First-principles data

At the MS0 level, HgZn4S3Se2 (Imm2, orthorhombic) shows a conduction-band effective mass of 0.14 mₑ.
According to DFT-r2SCAN, MgZn2Hg2S3Se2 (C2) has a conduction-band effective mass of 0.13 mₑ.